Compound & Symmetry & Case & Method & Formation energy [eV atom⁻¹] \\
\hline
Sn6Zn7K4Sb10 & R3c, rhombohedral & - & hybrid DFT (HSE06) & -0.24 \\
HfY2O5 & C2/c, monoclinic & - & DFT (r2SCAN) & -3.80 \\
Y3N2S & P-3m1, trigonal & - & DFT (r2SCAN) & -2.06 \\
Hg3MoO4 & C2/c & - & r2SCAN+rVV10 & -1.17 \\
ZnSc2C2 & I4/mmm, tetragonal & - & hybrid DFT (HSE06) & -0.32 \\
Sc3Cu2AgSe6 & P2/m, monoclinic & - & DFT (r2SCAN) & -1.27 \\
NiPbO3 & R-3, rhombohedral & - & r2SCAN+U & -1.11 \\
Ni2FeVB3 & Pnma, orthorhombic & - & DFT (r2SCAN) & -0.35 \\
SnAl6Ba2Te12 & C2, monoclinic & - & DFT (r2SCAN) & -0.87 \\
PbRbAt3 & R3c, rhombohedral & - & r2SCAN+rVV10 & -0.91 \\
PtIr2Hf2ScSb3 & P3m1, trigonal & - & DFT (r2SCAN) & -1.12 \\
Sc4Y2Si6O21 & C2/m, monoclinic & - & DFT (r2SCAN) & -3.46 \\
GaIrNbLi & F-43m, cubic & - & r2SCAN+rVV10 & -0.65 \\
Y3Al3O11C & P63/mcm, hexagonal & without spin polarization & DFT (r2SCAN) & -3.09 \\
ordered Sn0.5Ge0.5Te & R3m, rhombohedral & - & r2SCAN+rVV10 & -0.15 \\
In5ZrO12H6 & P1, triclinic & - & DFT (r2SCAN) & -1.72 \\